{"formula": "intermetallic Y2Mg2Ru", "sg": "I4/mmm", "xc": "r2SCAN meta-GGA", "unscreened plasma energy of free electrons [eV]": 4.50, "least unscreened plasma energy over polarisations [eV]": 4.17, "lowest plasmon [eV]": 11.89, "plasmonic quality −ε1/ε2 at 633 nm": 0.32, "sunlight absorbed by an opaque piece [%]": 39, "daylight through a 10 nm film [%]": 24}
{"formula": "intermetallic Ca3Pd2Sn7", "sg": "Cmmm", "xc": "r2SCAN meta-GGA", "unscreened plasma energy of free electrons [eV]": 4.68, "least unscreened plasma energy over polarisations [eV]": 2.96, "lowest plasmon [eV]": 12.47, "plasmonic quality −ε1/ε2 at 633 nm": 0.33, "sunlight absorbed by an opaque piece [%]": 36, "daylight through a 10 nm film [%]": 28}
{"formula": "Ni4Y2GeP3", "sg": "P4mm", "xc": "r2SCAN meta-GGA", "unscreened plasma energy of free electrons [eV]": 4.28, "least unscreened plasma energy over polarisations [eV]": 4.10, "lowest plasmon [eV]": 17.83, "sunlight absorbed by an opaque piece [%]": 48, "daylight through a 10 nm film [%]": 32, "width of hyperbolic range [eV]": 0.00}
{"formula": "intermetallic Mg6CuZn", "sg": "I4/mmm", "xc": "r2SCAN meta-GGA", "unscreened plasma energy of free electrons [eV]": 7.67, "lowest plasmon [eV]": 11.41, "plasmonic quality −ε1/ε2 at 633 nm": 2.0, "sunlight absorbed by an opaque piece [%]": 14, "daylight through a 10 nm film [%]": 20, "width of hyperbolic range [eV]": 0.00}